Q: What does r2SCAN+rVV10 give for the reaction Ge2H6(g) → GeH3* + GeH3* (dissociative adsorption) at the two atoms of one dimer (bare Si and bare Si) on H-terminated Si(001)-(2×1) apart from the reaction site, with one As atom in the nearest equivalent top-layer site not bonded to the reaction site (As not H-terminated, 2.36 nm² slab cell)?
A: The length of the new Ge-Si bond in the product (shorter of two) is 2.37 Å and the length of the new Ge-Si bond in the product (longer of two) is 2.38 Å.